First-principles data

| compound | space group | system | method | remark | result |
|---|---|---|---|---|---|
| amorphous In-Zn-O with In:Zn = 2:1 | - | In atom (bonded to 6 O at 2.07 to 2.46 Å), quenched sample no. 6, free of defects | HSE06 on r2SCAN geometries | such values missed their lab check, which had only other elements; a learned potential made the glass | C_Q (e²qQ/h) of ¹¹⁵In 242 MHz |
| ZrC | Fm-3m | dissolved Sn, rich limits set by the pure elements or spontaneous vacancies, ignoring other compounds | RPBE on r2SCAN geometries | not checked against measurements | activation energy for interstitial diffusion at equilibrium under Zr-rich conditions, referenced to the most stable site 7.21 eV; activation energy for interstitial diffusion at equilibrium under C-rich conditions, referenced to the most stable site 8.09 eV |
| the reaction SiH3Cl* → SiH3* + Cl* on Ni/Si-terminated NiSi(111) precovered with 2.6 PF3 per nm² | - | 1.16 nm² cell | optB88-vdW//rev-vdW-DF2 | the same calculation in rev-vdW-DF2 missed its lab check on clean surfaces' barriers | reverse barrier referenced to the products adsorbed separately 2.02 eV |
| SiH3SiH2 adsorbed on Si-terminated IrSi(011) (axes b < a < c) precovered with 8.9 Cl per nm² | - | 1.57 nm² cell | rev-vdW-DF2 | - | q_ads (Bader) 0.70 e; work function change upon adsorption, ΔΦ -0.19 eV; largest harmonic frequency of the adsorbed species 2199 cm⁻¹ |
| Al2O3 on InGaZnO4 (both amorphous) | - | added O atom (bonded to 1 Ga at 1.88 Å and 2 In at 2.15 to 2.16 Å; 6.4 Å into the amorphous InGaZnO4 from the interface) at interstitial O (charge -2; 6.4 Å into the amorphous InGaZnO4 from the interface) in a stack | HSE06 ΔSCF | atoms' shifts narrowly missed their lab check; one small model of the interface; includes a wider rearrangement of the stack | O 1s binding energy shift relative to the average inside the defect-free amorphous InGaZnO4 -1.33 eV |
| amorphous In-Ga-O with In:Ga = 1:5 | - | O atom (bonded to 3 Ga; 3.15 Å from the defect) at interstitial H (charge +1; as a hydroxyl; nearest metals Ga at 2.4 Å, In at 2.6 Å, Ga at 2.7 Å, Ga at 2.9 Å and Ga at 3.0 Å) | HSE06 on r2SCAN geometries | such values missed their lab check; a learned potential made the glass | ¹⁷O quadrupole coupling constant (C_Q) 7.02 MHz |
| α-cristobalite SiO2(101) with a single-silanol density of 4.9 nm⁻² | - | reaction Ga-O-H* + Sn(NMe2)4 → Ga-O-Sn(NMe2)3* + HNMe2 (next cycle's ligand exchange; following O-H* + GaMe3 → O-GaMe2* + CH4 and then O-GaMe2* + H2O → O-GaMe(OH)* + CH4 and then O-GaMe(OH)* + H2O → O-Ga(OH)2* + CH4; the grafted Ga is bonded to one O and one OH of the surface), 1.63 nm² supercell | r2SCAN+rVV10 | includes a rearrangement of the surface; the starting surface has a lower form | vibrational zero-point contribution to the adsorption energy ΔE_ads in the pre-reaction complex 0.07 eV |
| step Rh(acac)(CO)2* → Rh(CH3C(O)CHC(CH2)O)(CO)2* + H* on the (111) surface of rhodium precovered with 3.8 CO species per square nanometre | - | 1.57 nm² cell, acac: acetylacetonate | harmonic transition-state theory on optB88-vdW//rev-vdW-DF2 | the same calculation in rev-vdW-DF2 missed its lab check on clean surfaces' barriers; may be too fast, as any rise to the separated fragments isn't counted | log₁₀ of the forward rate constant kf (s⁻¹) at 200 °C 8.0; log₁₀ of the forward rate constant kf (s⁻¹) at 300 °C 8.8; log₁₀ of the forward rate constant kf (s⁻¹) at 400 °C 9.4; common logarithm of the reaction probability per surface collision from the gas phase at 300 °C, layer blocking not included 0.0 |
| CdTe | F-43m | under hydrostatic tension | HSE06 on r2SCAN geometries | past the first instability in r2SCAN; on a coarse k-mesh that may miss the band edges | bandgap at the r2SCAN peak stress 0.28 eV |
| Ru(dmbd)(CO)3 adsorbed on Ru(0001) precovered with 3.8 CO per nm² | - | 1.59 nm² cell, dmbd: 2,3-dimethylbutadiene | r2SCAN+rVV10//rev-vdW-DF2 | the same calculation in rev-vdW-DF2 missed its lab check on clean surfaces; a ligand is bound by another atom than usual; an adsorbed state may be short-lived | adsorption energy E_ads (negative = bound) -4.54 eV |
| Mn adatom on Zn(0001) | - | - | RPBE | the same calculation in r2SCAN+rVV10 missed its lab check on metal adatoms; functionals disagree on its spin | adatom adsorption energy E_ads (gas-phase atom as zero, negative if bound) -1.141 eV |
| AlSb | F-43m | Cu_Al substitutional defect at a 30° Shockley partial with Sb core, Burgers vector 1/6⟨112⟩, line along ⟨110⟩, glide plane (111), core structure: glide set, with its core atoms paired along the line, one defect per 17.5 Å of line | r²SCAN | this method missed its lab check in Si; includes the potential of a charged line, which depends on the cell | binding energy to the dislocation (positive = attractive) at a Fermi level 0.14 eV above the VBM 0.80 eV; binding energy to the dislocation (positive = attractive) at a Fermi level 0.78 eV above the VBM 0.59 eV |
| polar orthorhombic (Pca21) HfO2 with Gd on 6.25% of the cation sites and compensating vacancies on 1.56% of the O sites | - | εxx = εyy = 0% referred to the polar phase's (111) plane, this phase's own lowest-energy orientation, one SQS realization, Hf30Gd2O63 | r²SCAN | not checked against measurements | total energy difference with respect to the Pca2_1 ferroelectric film 0.0 meV per formula unit |
| bcc Fe | Im-3m | Y on Fe's site | PBEsol | the same calculation in RPBE missed its lab check | defect relaxation volume 12.6 Å³; rate of change of formation energy with (110) in-plane biaxial tensile strain -219 meV/%; strain derivative of the defect formation energy under uniaxial tension along [100] -54 meV/% |
| B-O5Ta2 | - | Fe(Ta) defect | r2SCAN with HSE06 band edges | less sure for a partly filled d or f shell; the host's gap is unsure; this method missed its lab check | donor level (+1/0) above Ev 0.91 eV; donor level (+1/0) below Ec 3.83 eV; triple acceptor level (−2/−3) above Ev 3.83 eV; triple acceptor level (−2/−3) below Ec 0.91 eV |
| wurtzite InN | P6_3mc | C(In) defect, q = +1, C relaxed off-site, no electron–phonon scattering, defect density 1e20 cm⁻³, isotropic average | r2SCAN + T-matrix and Boltzmann transport | this method missed its lab check on dopants that give free carriers | phonon thermal conductivity at 300 K with the defect's mass mismatch but unchanged force constants 68.6 W m-1 K-1 |